Calculations on a tellurium atom occupying a bromine lattice site (TeBr) (3-fold site) in Li2CaBr4 (space group C2/m, monoclinic) (1-in-20 replacement) with r²SCAN yield a calculated widest gap near the Fermi level of 3.105 eV and a calculated gap between filled and empty levels of 1.030 eV.
Calculations on a neutral vacant indium site (VIn) (site 2 of 2) in In3AlP3As (space group Cm, monoclinic) (cell size N_atoms = 32) with r²SCAN (remark: doubtful: the cell, or its vacuum, may be too small for this result) yield a calculated widest gap near the Fermi level of 1.467 eV.
With r²SCAN, we obtain for a neutral vacant nitrogen site (VN) (site 4 of 7) in InGa3Al3N7 (space group R3m, rhombohedral) (cell size N_atoms = 42) a calculated widest gap near the Fermi level of 1.662 eV and a calculated gap between filled and empty levels of 0.000 eV.
Calculations on a hafnium atom occupying a scandium lattice site (HfSc) in YSc2Al3N6 (space group P-3m1, trigonal) (1-in-8 replacement) with r²SCAN yield a calculated widest gap near the Fermi level of 0.264 eV and a calculated gap between filled and empty levels of 0.000 eV.
With HSE06, we obtain for an indium atom occupying a gallium lattice site (InGa) (site 2 of 3) in Cu4Ga3AlO8 (space group P2/m, monoclinic) (1-in-6 replacement) a calculated widest gap near the Fermi level of 2.549 eV and a calculated gap between filled and empty levels of 2.549 eV.
With CAM-B3LYP, we obtain for wurtzite-stannite Cu2HgSiSe4 a calculated widest gap near the Fermi level of 3.605 eV and a calculated gap between filled and empty levels of 3.605 eV.
With HSE06, we obtain for Pb5Sn2Se7 (space group P-1, triclinic) a calculated widest gap near the Fermi level of 0.298 eV and a calculated gap between filled and empty levels of 0.298 eV.
Calculations on the neutral copper self-interstitial (Cu_{i}) in RbCu2Br3 (space group Cmcm, orthorhombic) (cell size N_atoms = 24) with r2SCANh yield a calculated widest gap near the Fermi level of 1.245 eV, a calculated gap between filled and empty levels of 0.569 eV, a net spin moment of the cell of 1 μB and a largest spin moment on one atom of 0.196 μB.